HISS predicts that a Si dangling bond back-bonded to three O atoms near the Si(001)/SiO₂ interface, model 4 (3.3 angstroms inside the SiO₂ (amorphous) from interface 1) (remark: one site in one model; one charge is only metastable; the same calculation in HSE06 missed its lab check) has an ε(0/-1) − E_VBM, Si of 2.53 eV.